Simulation summary

compound	symmetry	case	functional	remark	result
cubic yttrium oxide	-	nickel substituting for yttrium, charge -2, spin 1/2, on the Y site with 6 O at a mean 2.28 Å, about C1 symmetry, nucleus: O with 1 Ni at 2.01 Å and 3 Y at 2.22 to 2.31 Å, 2.01 Å from the atom with the most spin	HSE06	-	principal component of A(¹⁷O) with the smallest absolute value -4.92 MHz; oxygen-17 hyperfine interaction tensor eigenvalue with the middle absolute value -6.10 MHz; principal component of A(¹⁷O) with the largest absolute value -13.4 MHz; core-polarization contribution to the ¹⁷O isotropic hyperfine coupling constant 0.48 MHz
amorphous InGaO_x (In/Ga = 1/1)	-	O atom (of a hydroxyl; neighbours Ga at 1.91 Å (which has 5 O), Ga at 1.99 Å (5 O); H at 0.989 Å; 0.99 Å from the defect) at interstitial H (charge -1; as a hydroxyl; nearest metals In at 2.4 Å, Ga at 2.4 Å, Ga at 2.5 Å, Ga at 2.8 Å and Ga at 3.1 Å)	r2SCAN	such values missed their lab check; a learned potential made the glass; it may ionize in a larger cell; metals trap two of the electrons, and in HSE06 such forms are almost never as stable as charge +1	electric quadrupole coupling constant C_Q of the O-17 nucleus -6.25 MHz; EFG tensor asymmetry 0.26
C-type scandium oxide	-	pair made of nitrogen substituting for oxygen and magnesium substituting for scandium, charge +1, C1 symmetry, local vibrational mode: the only one, mainly a stretch of O-N	PBEsol at r2SCAN's lattice	its lab check passed, but had no case like this	harmonic wavenumber ν̃ 1001 cm^-1
reaction Ti(CH3)2Cp2(g) + 2 SiHCl3(g) + 6 H2(g) → TiSi2(s) + 6 C2H4(g) + 6 HCl(g)	-	-	RPBE//rev-vdW-DF2	this method missed its lab check, putting depositions too far uphill	electronic contribution to the reaction energy 3.94 eV; free energy change of the reaction at 200 °C, 1 bar of each gas 1.59 eV; free energy change of the reaction at 300 °C, 1 bar of each gas 1.01 eV; free energy change of the reaction at 400 °C, 1 bar of each gas 0.46 eV
sapphire (alumina)	-	pair made of zinc substituting for aluminum and lanthanum substituting for aluminum, charge 0, spin 1/2, about C1 symmetry, nucleus: La with 10 O at 2.14 to 3.00 Å, part of the defect, 4.12 Å from the atom with the most spin	DD-PBE0 on HSE06 geometries	-	spin density integrated over the atom's Voronoi cell 0.023 electrons
tetragonal perovskite lead titanate	-	hydrogen interstitial, chemical potentials referenced to the elemental phases	HSE06	a lower state may be missing; not checked against measurements	midgap formation energy 0.15 eV
a-In–Ga–Zn–O with cation ratio In:Ga:Zn = 2:1:3	-	In atom (neighbours O at 2.12, 2.17, 2.17, 2.23, 2.32 and 2.53 Å; nearest metal In at 3.26 Å; 5.07 Å from the defect) at an O vacancy holding one H (charge 0; as H on metal; the missing O was bonded to 1 In and 2 Zn; nearest metals Zn at 1.9 Å, In at 2.2 Å, Zn at 2.2 Å, In at 2.8 Å and Zn at 3.1 Å)	r2SCAN	a learned potential made the glass; it may ionize in a larger cell; this form is never the stable one in HSE06	local s spin magnetization inside the PAW sphere 0.003 electrons; p-electron spin moment of the atom within its PAW sphere 0.000 electrons; d spin density integrated over the atom's PAW sphere 0.000 electrons
amorphous GaZnO_x (Ga/Zn = 5/1)	-	O atom (bonded to 2 Ga and 1 Zn; 3.56 Å from the defect) at an O vacancy holding one H (charge +1; as H on metal; the missing O was bonded to 3 Ga; nearest metals Ga at 1.9 Å, Ga at 2.0 Å, Ga at 2.3 Å, Ga at 3.4 Å and Ga at 3.4 Å)	HSE06 on r2SCAN geometries	such values missed their lab check; a learned potential made the glass	electric quadrupole coupling constant C_Q of the O-17 nucleus 4.31 MHz
a-In–Ga–Zn–O with cation ratio In:Ga:Zn = 2:3:1	-	In atom (bonded to 5 O; 4.00 Å from the defect) at interstitial H (charge -1; as H on metal; nearest metals Ga at 1.9 Å, Ga at 2.0 Å, In at 2.0 Å, Zn at 2.6 Å and In at 3.3 Å)	r2SCAN	such values missed their lab check, which had only other elements; a learned potential made the glass; usually not the lowest form at this charge	quadrupole coupling constant C_Q of ¹¹⁵In 108 MHz; EFG tensor asymmetry 0.49
reaction Br2* → 2 Br* on Mo/Si-terminated tetragonal MoSi2(110)	-	-	harmonic transition-state theory on rev-vdW-DF2	this method missed its lab check on barriers; no saddle, as the path falls straight to the products; a reactant or product has no intact minimum	log₁₀(k_−1/s⁻¹), reverse step, per site with θ = 1 for each reacting adsorbate, T = 300 °C -9.8
wurtzite Al₀.₆₇Sc₀.₃₃N(0001) thin-film capacitor with its top and bottom Pt(111) electrodes shorted together	-	8 cation planes thick, ordered alloy with zigzag chains of the rarer cation, fcc Pt strained to fit the film, abrupt single-domain model, with Ta in place of the metal of the electrode's first plane at its top interface, at the top electrode	RPBE on r2SCAN+rVV10 geometries	the same calculation in r2SCAN+rVV10 missed its lab check; an electrode reconstructed; includes any change in the interface's bonding	switching-induced shift of the electron injection barrier (P away from minus toward the electrode) -0.95 eV
In adatom on Mo(211)	-	-	RPBE	the same calculation in r2SCAN+rVV10 missed its lab check on barriers	surface migration energy by the hopping mechanism, easiest direction 0.215 eV; Ea for hopping along the second-fastest diffusion direction 1.029 eV; activation energy for adatom exchange with a surface atom 1.539 eV
isolated Ni adatom on Cu(110) under 1.5% biaxial tensile strain	-	-	r2SCAN+rVV10	this method missed its lab check on metal adatoms; one such structure, met by chance	adsorption energy from the free atom, once it has entered or rearranged the surface -4.002 eV
4H-silicon carbide	P6₃mc	pair made of magnesium substituting for silicon and chlorine substituting for carbon, most favourable atomic arrangement for each defect charge	DD-r2SCAN	not checked against measurements	lowest eigenvalue of the elastic dipole tensor in charge state +1, with the Fermi level at the VBM (positive for lattice expansion) 16.8 eV; middle of the three eigenvalues of the elastic dipole P, charge state q = +1, Fermi level pinned at the VBM, P > 0 for expansion 23.7 eV; maximum eigenvalue of the elastic dipole tensor Pij for q = +1 and EF = E_VBM (positive = expansive) 27.1 eV
amorphous SiO₂ surface with 4.1 OH groups per nm²	-	band of the bend of OH bonded to Si (the highest in wavenumber of 3 such; one mode per cell) at the reacting site before the step O-H* + SiMe3(NC4H8) → O-SiMe2(NC4H8)* + CH4, slab model with a cell area of 1.5 nm²	PBEsol	not checked against measurements; one small patch, and a learned potential made the glass; rough, from few k-points	in-plane infrared intensity Ix + Iy per cell 210 km/mol
ditungsten nitride	I4₁/amd	free-standing 0.79 nm thick (001) film, 12 atomic layers, W planes terminating both faces, slab boundary 0.14 Å above the next N layer, 300 K, current along the in-plane ⟨100⟩ axis of lower conductance	PBEsol + non-self-consistent spin-orbit coupling on rescaled r2SCAN geometries	not checked against measurements	width-normalized ballistic conductance 4.14 G₀/nm; conductance per unit cross-section in the ballistic limit 0.410 ×10¹⁵ S/m²; ballistic conductance per area normalized to the bulk value 0.460; σ/σ_bulk in the constant relaxation time approximation with τ = τ_bulk 0.350
Al substituting for Ni at the coincidence interface of Si-terminated NiSi2(111) with O-terminated α-quartz SiO2(0001)	-	areal solute density 1/0.88 nm⁻², commensurate 7:4 surface cells, θ = 19.1°, ε(SiO₂) = 2.4%, 2.4%	r2SCAN	this method missed its lab check; an idealized interface, with no sites tried inside the SiO2; the partner has distorted; the conductor would break within itself first; the bare oxygen-rich face may have a lower form	Rice-Wang change in cleavage work per impurity atom (negative when embrittling), impurity left on the NiSi₂ side of the cleaved interface -1.40 eV; solute effect on work of separation, ΔW_sep per unit area, solute on the NiSi₂ cleavage surface -0.26 J m⁻²
substitutional Mo on Si sites at the (114)[11̄0] symmetric tilt grain boundary of C11b-WSi₂	-	one segregated atom for every 0.82 nm² of boundary	r2SCAN	not checked against measurements; the fracture surfaces are metastable	Rice-Wang change in cleavage work per impurity atom (negative when embrittling), impurity left in place on cleavage 0.73 eV; areal change in separation energy caused by the solute, with no solute rearrangement to other sites on the fracture surface 0.14 J m⁻²; ΔE_seg,surf vs substitutional site in bulk WSi₂, as-cleaved solute position, negative if bound -2.47 eV
monoclinic hafnium oxide	P2₁/c	pair made of sulfur substituting for oxygen and sulfur substituting for oxygen, charge +1, spin 1/2, on the O site with 3 Hf at a mean 2.08 Å and the O site with 3 Hf at a mean 2.08 Å, about C1 symmetry, nucleus: S with 4 Hf at 2.40 to 3.08 Å and 1 S at 2.54 Å, part of the defect, 2.54 Å from the atom with the most spin	DD-PBE0 on HSE06 geometries	this charge is never the stable one; the isotropic part lacks core polarization	³³S hfcc a_iso 86.4 MHz; ³³S anisotropic hf interaction constant b (A_parallel = a_iso + 2b) 27.9 MHz
amorphous Ga₂O₃	-	O atom (bonded to 3 Ga at 1.84 to 2.18 Å), defect-free, melt-quenched sample 8	r2SCAN	such values missed their lab check; a learned potential made the glass	electric quadrupole coupling constant C_Q of the O-17 nucleus 5.51 MHz; EFG tensor asymmetry 0.31
Si₄₀O₄₀N₁₈C₁₀H₁₄ model of amorphous SiOCN with 11 at.% hydrogen	-	reaction Si-N + HBr → Si-Br + H-N of one molecule with one Si-N bond, at one 1.75 Å bond picked for a low transition state and for a low product, with the attacked Si bonded to 2 O and 2 N, and the leaving N to 3 Si at angles of 125° and 126° to the bond, at the transition state	r2SCAN+rVV10	the glass is a bond-switching model; the highest of 2 saddles	Si–N distance (attacked atom to leaving atom) 1.98 Å; Si(attacked)–Br(molecule) distance 2.67 Å; distance of the transferred hydrogen atom from the molecule's bromine atom 2.33 Å; separation between the departing nitrogen and the hydrogen being transferred 1.05 Å
titanium diboride	P6/mmm	lithium diffusion via vacancies, on the Ti sublattice, in a pair with one Ti vacancy	r2SCAN	not checked against measurements; activation energies built on it missed their lab check	migration barrier within the (001) plane 4.97 eV; upper bound on the 3D migration barrier 8.61 eV; energy of the highest solute–vacancy exchange transition state above the lowest-energy solute–vacancy pair 1.68 eV
H loss from adsorbed Rh(CH₂CHCH₂)(CO)₂ to give Rh(CH₂CHCH)(CO)₂* and H* on the Al/Rh termination of RhAl(110) after preadsorption of 2.0 CH₂CHCH₂/nm²	-	periodic surface cell of 1.01 square nanometres	harmonic transition-state theory on rev-vdW-DF2	this method missed its lab check on clean surfaces' barriers; may be too fast, as any rise to the separated fragments isn't counted	base-10 logarithm of the forward reaction rate constant in s⁻¹ at 200 °C 4.3; base-10 logarithm of the forward reaction rate constant in s⁻¹ at 300 °C 5.9; base-10 logarithm of the forward reaction rate constant in s⁻¹ at 400 °C 7.1; log10(reaction probability per collision from the gas) at 300 °C, site blocking by the layer ignored 0.0
InAlP2	P-4m2	Rh on Al's site	r2SCAN	-	r_min(Rh–P), charge state q = +2 2.27 Å; rhodium displacement from the lattice site in the +2 charge state 0.01 Å; r_min(Rh–P), charge state q = +1 2.30 Å; rhodium displacement from the lattice site in the +1 charge state 0.11 Å
2H-molybdenum diselenide	P6₃/mmc	titanium interstitial	r2SCAN+rVV10 with HSE06 band edges	a lower state may be missing; less sure for a partly filled d or f shell	double donor level (+/2+) above Ev 0.94 eV; double donor level (+/2+) below Ec 0.45 eV
pristine Ta(110)	-	Si atom (bonded to N and 3 C; one of 2 alike) of intact adsorbed SiMe3(NHSiMe3), surface coverage 0.81 nm⁻²	r2SCAN ΔSCF on r2SCAN+rVV10 geometries	its lab check passed, but had no case like this	Si 2p3/2 core-level binding energy relative to EF (calibrated against one experimental peak) 101.42 eV
zinc-blende InP	F-43m	Na on In's site, net spin 1 μB at charge -1 and 0 μB at charge -2	HSE06	such values missed their lab check	effective vibrational quantum ħΩ at charge -1 along the generalized coordinate Q between charge states -1 and -2 12 meV; energy released on relaxing charge state -2 from the equilibrium geometry of charge state -1 to its own 0.32 eV; dimensionless Huang–Rhys coupling constant S for the defect relaxing in charge state -2 from its charge -1 geometry 23; effective vibrational quantum ħΩ at charge -2 along the generalized coordinate Q between charge states -1 and -2 13 meV; PL band width W(0 K) for electron capture by the -1 state 0.16 eV
pristine Rh(111)	-	ordered monolayer of the phosphonic acid C8H19O3P (R-PO(OH)2 → RPO3H* + ½ H2, R = octyl), 4.02 molecules/nm², 1 per cell	rev-vdW-DF2	this kind of calculation missed its lab check; such tilts were far too large	polar angle of the tail axis measured from the substrate normal 48 degrees
AlN(101̄0) (bare)	-	band of the symmetric Si-C stretch of CH3 bonded to Si (mixed with the Al-N stretch of N bonded to three Al and Si; skeletal bend at Al bonded to four N; the higher in wavenumber of 2 such; one mode per cell) at the reacting site after the step SiMe3(NMe2) → SiMe3* + NMe2*, slab model with a cell area of 0.9 nm²	PBEsol	the product may have lower forms	mean bond length ⟨r⟩ of the stretching bonds 1.871 Å
Re	P63/mmc	free-standing 1.91 nm thick (10-10) film, 16 atomic layers, both faces Re-terminated and cut 0.80 Å above the next layer	PBEsol on rescaled r2SCAN geometries	not checked against measurements	per-atom excess energy E_exc vs. bulk (0 K) 0.312 eV atom⁻¹; (E − E_bulk)/A at 0 K (A the nominal surface area) 3.27 J m⁻²
InGaAs₂	-	recoiling In atom, CuAu-ordered zinc-blende lattice, recoiling atom coordinated by 4 As, 144-atom supercell at 0 K, launched along [0.59 -0.24 1] (47° from the nearest bonded neighbour), 1.1 Å impact parameter on the As atom 4.7 Å ahead, one trajectory, recoil energy 13.1 eV	r2SCAN molecular dynamics	-	time to peak potential energy 222.4 fs; recoil atom displacement at peak potential energy 3.95 Å; closest approach between any two arsenic atoms in the cell 2.81 Å; minimum As–Ga pair separation r_min attained in the simulation box 2.18 Å; minimum As–In pair separation r_min attained in the simulation box 2.16 Å; closest approach between any two gallium atoms in the cell 2.65 Å
Ni(Me-amd)2 adsorbed on Al-terminated NiAl(100)	-	Me-amd: N,N'-dimethylacetamidinate	detailed balance with unit sticking on r2SCAN+rVV10//rev-vdW-DF2	the same calculation in rev-vdW-DF2 missed its lab check on binding energies; some starts fell apart, so it may be short-lived	lg(k_des/s⁻¹) at T = 200 °C -47.2; lg(k_des/s⁻¹) at T = 300 °C -34.9; lg(k_des/s⁻¹) at T = 400 °C -26.3